{"compound": "tetragonal Fe4SeTe3", "space_group": "P4mm", "method": "LDA (VWN)", "N(E) within ~0.2 eV of E_F [states/eV per atom]": 0.873, "near-E_F spin polarization [%]": -5.32, "max. atomic spin moment m_s [μB]": 1.930}
{"compound": "CoSe", "space_group": "P63/mmc", "system": "+1% uniaxial strain along [0001]", "method": "PBEsol", "N(E) within ~0.2 eV of E_F [states/eV per atom]": 0.932, "energy difference ΔE with respect to the unstrained lattice [meV atom⁻¹]": 0.765, "σ (uniaxial, tension positive) [GPa]": 1.824}
{"compound": "orthorhombic B2CoNi3", "space_group": "Fmm2", "system": "ε_[001] = +1.5%, uniaxial", "method": "PBE", "N(E) within ~0.2 eV of E_F [states/eV per atom]": 0.751, "near-E_F spin polarization [%]": -16.42, "max. atomic spin moment m_s [μB]": 0.690, "energy difference ΔE with respect to the unstrained lattice [meV atom⁻¹]": 2.113, "σ (uniaxial, tension positive) [GPa]": 4.895}
{"compound": "WMoGe2Si2", "space_group": "C2/m", "system": "+1.5% biaxial strain in the (010) plane", "method": "PBEsol", "N(E) within ~0.2 eV of E_F [states/eV per atom]": 0.180, "energy difference ΔE with respect to the unstrained lattice [meV atom⁻¹]": 8.776, "mean in-plane normal stress in the tension-positive convention [GPa]": 6.417}
{"compound": "orthorhombic SiTaTi", "space_group": "Ima2", "method": "PBEsol", "N(E) within ~0.2 eV of E_F [states/eV per atom]": 0.599}
{"compound": "trigonal As4GaSb3", "space_group": "P3m1", "system": "pressurized to 1 GPa", "method": "optB88-vdW", "N(E) within ~0.2 eV of E_F [states/eV per atom]": 0.290}
{"compound": "cubic PdRh3", "space_group": "Pm-3m", "method": "WC", "N(E) within ~0.2 eV of E_F [states/eV per atom]": 1.881}
{"compound": "CoPd", "space_group": "Pm-3m", "expt.": "CoPd (phase not stated): ordered moment = 1.97 μB (for Co, neutron diffraction)", "method": "PW91", "N(E) within ~0.2 eV of E_F [states/eV per atom]": 1.708, "mean magnitude of the group velocity on the Fermi surface [10⁵ m/s]": 2.352, "near-E_F spin polarization [%]": -88.50, "max. atomic spin moment m_s [μB]": 1.952, "ΔE relative to P-6m2 [meV atom⁻¹]": 86.97}
{"compound": "rhombohedral C5Hf4Zr", "space_group": "R-3m", "method": "PBE", "N(E) within ~0.2 eV of E_F [states/eV per atom]": 0.142}
{"compound": "orthorhombic AsGa4NP2", "space_group": "Amm2", "system": "pressurized to 8 GPa", "method": "r2SCAN", "N(E) within ~0.2 eV of E_F [states/eV per atom]": 0.063}
{"compound": "hexagonal AgAuLa", "space_group": "P-6m2", "method": "r2SCAN", "N(E) within ~0.2 eV of E_F [states/eV per atom]": 0.765, "mean magnitude of the group velocity on the Fermi surface [10⁵ m/s]": 4.632}
{"compound": "rhombohedral Ge2SiTa", "space_group": "R3m", "method": "PBEsol+SOC", "N(E) within ~0.2 eV of E_F [states/eV per atom]": 0.655, "mean magnitude of the group velocity on the Fermi surface [10⁵ m/s]": 2.784}
{"compound": "hexagonal SSeSn", "space_group": "P63mc", "system": "pressurized to 1 GPa", "method": "LDA", "N(E) within ~0.2 eV of E_F [states/eV per atom]": 0.428}
{"compound": "1T-RhTe2", "space_group": "P-3m1", "method": "PBE", "N(E) within ~0.2 eV of E_F [states/eV per atom]": 0.530, "mean magnitude of the group velocity on the Fermi surface [10⁵ m/s]": 6.495}
{"compound": "tetragonal Al3Cu", "space_group": "P4/mmm", "method": "PBEsol", "N(E) within ~0.2 eV of E_F [states/eV per atom]": 0.295, "mean magnitude of the group velocity on the Fermi surface [10⁵ m/s]": 11.12}
{"compound": "TiNbN2", "space_group": "C2/m", "system": "+0.75% uniaxial strain along [010]", "method": "rSCAN", "N(E) within ~0.2 eV of E_F [states/eV per atom]": 0.398, "energy difference ΔE with respect to the unstrained lattice [meV atom⁻¹]": 0.530, "σ (uniaxial, tension positive) [GPa]": 2.745}